Calculated properties

Q: What does PBEsol + Boltzmann transport give for AuCuSn (I4/mmm) (remark: the same calculation in r2SCAN missed its lab check)?
A: The a-axis phonon-limited resistivity at 673 K is 20.0 uOhm cm, the phonon-limited electrical resistivity along c at 673 K is 34.0 uOhm cm and the direction-averaged phonon-limited resistivity at 673 K is 23.2 uOhm cm.

Task: estimate the r2SCAN+rVV10 result for AlCl₃ on fluorinated rutile SnO₂(110) (4.7 terminal F and 4.7 bridging F per nm²) (undissociated, 0.78 molecules/nm²) (remark: the gap nearly closes, so it's sensitive to the cell and method; at best metastable, as a reacted form is lower in r2SCAN+rVV10).
Answer: adsorption-induced deformation energy of the surface 0.26 eV, adsorbate strain energy (distortion/interaction analysis) 0.38 eV, adsorbate-slab interaction energy, excluding deformation energies -1.95 eV, dispersion component of the adsorption energy from the nonlocal correlation functional -0.34 eV, ZPE change on adsorption 0.03 eV and highest harmonic wavenumber of the adsorbate 571 cm^-1

Q: What does PBEsol at r2SCAN's lattice give for a hydrogen–aluminum defect pair (Hᵢ–Al_Ga) in wurtzite GaN (P6₃mc) (charge -1, Cs symmetry, local vibrational mode: the 2nd highest of 6)?
A: The harmonic frequency is 1420 cm^-1.

Task: estimate the r2SCAN-D4/SMD//B3LYP-D4 result for the aqueous cleavage of the Si-N bond of Si(CH3)(OH)2-NHSiH3 (a cluster model of SiCN) by HF2⁻ (3 further explicit waters, etchant at 1 mol/L, associative path) (remark: this method missed its lab check).
Answer: Gibbs free energy of the reactant complex relative to the separated reactants at 25 °C 7.9 kJ mol⁻¹, ΔG of TS1 for Si-F bond formation at 25 °C with respect to the separate reactants 56.8 kJ mol⁻¹, ΔG(separated reactants → intermediate adduct) at 25 °C 7.7 kJ mol⁻¹ and Gibbs energy ΔG of the post-reactive complex relative to the reactants at infinite separation (25 °C) -33.4 kJ mol⁻¹